Simulation summary

Task: estimate the DFT-r2SCAN result for CaPd₂Al₁₀ (Cmcm).
Answer: formation energy from the elements -0.40 eV atom⁻¹

Q: What does DFT-r2SCAN give for NpFe₂Si₂ (I4/mmm)?
A: The formation energy from the elements is -0.45 eV atom⁻¹.

Task: estimate the r2SCAN+U result for Bi₂CoTiO₆ (P2₁/c).
Answer: formation energy from the elements -1.92 eV atom⁻¹

Q: What does DFT-r2SCAN give for SrPd3Ge2 (Imma)?
A: The formation energy from the elements is -0.69 eV atom⁻¹.

Task: estimate the r2SCAN+rVV10 result for Nb₃Te₅ (P1).
Answer: formation energy from the elements -0.51 eV atom⁻¹

Task: estimate the DFT-r2SCAN result for SrCuSi₂ (P2₁/m).
Answer: formation energy from the elements -0.38 eV atom⁻¹

Q: What does r2SCAN+rVV10 give for Ca₂PuTe₃ (Immm)?
A: The formation energy from the elements is -1.74 eV atom⁻¹.

Task: estimate the r2SCAN+rVV10 result for Ba4AgInSe6 (P21/c).
Answer: formation energy from the elements -1.80 eV atom⁻¹